Simulation summary

1. amorphous Si2N2O, reaction Si-O + H2 → Si-H + H-O of one molecule with one Si-O bond, at one 1.65 Å bond picked as typical, with the attacked Si bonded to 1 O and 3 N, and the leaving O to 2 Si at an angle of 115° to the bond: r2SCAN on r2SCAN+rVV10 geometries (remark: barely checked against measurements; a learned potential made the glass; probably about 0.2 eV too low, to judge by coupled cluster on molecules) transition-state energy relative to the gas-phase molecule and pristine glass 3.24 eV, E$_{a}$ (from the molecule's lowest state next to the bond) 2.63 eV
2. clean W(110), reaction MoOCl4 → MoOCl3* + Cl* at a full inhibitor layer of butanal (bound by butanal → C4H7O* + ½ H2; 4.0 per nm²), less one molecule per cell,, 1.48 nm² supercell: r2SCAN+rVV10 (remark: not checked against measurements; from a constrained structure, not a true saddle; the inhibitors move aside, over an unknown barrier) ΔE$_{TS}$ (vs. separated reactants) -3.91 eV, activation barrier relative to the adsorbed state 0.05 eV
3. porous organosilicate glass (SiCOH) with a CH3:Si ratio of 2:3 (Si$_{27}$C$_{18}$O$_{45}$H$_{54}$ model), reaction Si-O + HF → Si-F + H-O of one molecule with one Si-O bond, scission of a representative 1.63 Å bond, with 3 O and 1 C around the attacked silicon and 2 Si subtending 133° at the leaving oxygen: r2SCAN on r2SCAN+rVV10 geometries (remark: barely checked against measurements; the glass is a bond-switching model; probably about 0.2 eV too low, to judge by coupled cluster on molecules) transition-state energy relative to the gas-phase molecule and pristine glass 1.00 eV, E$_{a}$ (from the molecule's lowest state next to the bond) 1.36 eV
4. amorphous SiO$_{2}$ film surface with an areal OH density of 4.1/nm², reaction O-H* + MoO2Cl2 → O-MoO2Cl* + HCl at a full inhibitor layer of 1,2,4-triazole (bound by triazole + OH* → C2H2N3* + H2O; 3.4 per nm²), 1.45 nm² supercell: HSE06-D3(BJ)//r2SCAN+rVV10 (remark: not checked against measurements; one patch of a glass that a learned potential made; the slab has a lower form) ΔE$_{TS}$ (vs. separated reactants) 1.58 eV, activation barrier relative to the adsorbed state 2.73 eV, E(adsorbed products) − E(separated reactants) 1.21 eV, reaction energy between isolated reactants and isolated products 0.76 eV
5. clean Ru(0001), reaction [C4H7O]* + Ru(tmm)(CO)3 → [C4H7O]Ru(tmm)(CO)2* + CO (Ru(tmm)(CO)3 = tricarbonyl(trimethylenemethane)ruthenium) at a full inhibitor layer of butanal (bound by butanal → C4H7O* + ½ H2; 3.8 per nm²), 1.57 nm² supercell: optB88-vdW//r2SCAN+rVV10 (remark: not checked against measurements; from a constrained structure, not a true saddle) ΔE$_{TS}$ (vs. separated reactants) 1.88 eV, activation barrier relative to the adsorbed state 2.62 eV
6. clean Mo(110), reaction [C5H7O2]* + MoOF4 → F* + [C5H7O2]MoOF3* at a full inhibitor layer of acetylacetone (enol) (bound by Hacac → C5H7O2* + ½ H2; 3.3 per nm²), 1.54 nm² supercell: r2SCAN+rVV10 (remark: not checked against measurements; from a constrained structure, not a true saddle) ΔE$_{TS}$ (vs. separated reactants) -0.59 eV
7. model of the native oxide film on cobalt, wurtzite CoO(0001) with bridging OH at a surface density of 5.7 nm⁻², reaction O-H* + Ru(tmm)(CO)3 → O-Ru(CO)3(tmm·H)* (Ru(tmm)(CO)3 = tricarbonyl(trimethylenemethane)ruthenium) at a full inhibitor layer of acetic acid (bound by AcOH + OH* → C2H3O2* + H2O; 5.7 per nm²), less one molecule per cell,, 1.40 nm² supercell: rev-vdW-DF2//r2SCAN+rVV10 (remark: not checked against measurements; a higher saddle may lie on the way; an unconfirmed saddle; this method nearly closes the oxide's gap) ΔE$_{TS}$ (vs. separated reactants) 0.99 eV, activation barrier relative to the adsorbed state 1.56 eV, TS energy on the inhibited surface relative to that on the uninhibited surface, each at its best site 0.55 eV
8. amorphous Al2O3, reaction Al-O + CH3OH → Al-OCH3 + H-O of one molecule with one Al-O bond, lowest found in a search over such bonds: r2SCAN+rVV10 (remark: barely checked against measurements; a learned potential made the glass; probably about 0.2 eV too low, to judge by coupled cluster on molecules; the search is unsure in glasses with a metal; the molecule may have easier ways to react; the attacked bond doesn't fully break; a higher saddle may lie on the way) transition-state energy relative to the gas-phase molecule and pristine glass 1.09 eV
9. non-crystalline SiOₓ of composition x = 1.75 (Si$_{40}$O$_{70}$ cell), reaction Si-Si + HF → Si-F + H-Si of one molecule with one Si-Si bond, attack at Si bearing 3 O and 1 Si, leaving Si bearing 3 O and 1 Si at 107°, 110° and 112° to the reacting bond, one 2.37 Å bond chosen for low transition-state energy: rev-vdW-DF2 on r2SCAN+rVV10 geometries (remark: barely checked against measurements; the glass is a bond-switching model; other bonds change too; probably about 0.2 eV too low, to judge by coupled cluster on molecules; the highest of 2 saddles; a higher saddle may lie on the way) transition-state energy relative to the gas-phase molecule and pristine glass 1.10 eV, E$_{a}$ (from the molecule's lowest state next to the bond) 1.50 eV
10. amorphous InGaZnO$_{4}$ film surface with an areal OH density of 6.9/nm², reaction [C4H9S]* + Hf(NMe2)4 → NMe2* + [C4H9S]Hf(NMe2)3 (Hf(NMe2)4 = tetrakis(dimethylamido)hafnium) at a full inhibitor layer of butanethiol (bound by BuSH + OH* → C4H9S* + H2O; 5.2 per nm²), 1.16 nm² supercell: r2SCAN+rVV10 (remark: not checked against measurements; a higher saddle may lie on the way; from a constrained structure, not a true saddle; one patch of a glass that a learned potential made; the slab has a lower form) ΔE$_{TS}$ (vs. separated reactants) 1.55 eV, activation barrier relative to the adsorbed state 2.27 eV
11. amorphous HfO$_{2}$ film surface with an areal OH density of 6.7/nm², reaction HfCl4 → HfCl3* + Cl* at a full inhibitor layer of HCOOH (bound by HCOOH + OH* → CHO2* + H2O; 6.7 per nm²), less one molecule per cell,, 1.19 nm² supercell: r2SCAN+rVV10 (remark: not checked against measurements; from a constrained structure, not a true saddle; one patch of a glass that a learned potential made) ΔE$_{TS}$ (vs. separated reactants) -0.59 eV, activation barrier relative to the adsorbed state 0.74 eV, TS energy on the inhibited surface relative to that on the uninhibited surface, each at its best site 1.68 eV
12. non-crystalline SiOₓ of composition x = 1.5 (Si$_{44}$O$_{66}$ cell), reaction Si-O + H2O → Si-OH + H-O of one molecule with one Si-O bond, on average for 3 bonds taken as representative: r2SCAN+rVV10 (remark: barely checked against measurements; the glass is a bond-switching model; probably about 0.2 eV too low, to judge by coupled cluster on molecules; at some sites the attacked bond doesn't fully break; at some sites a higher saddle may lie on the way) transition-state energy relative to the gas-phase molecule and pristine glass 1.34 eV, E$_{a}$ (from the molecule's lowest state next to the bond) 1.72 eV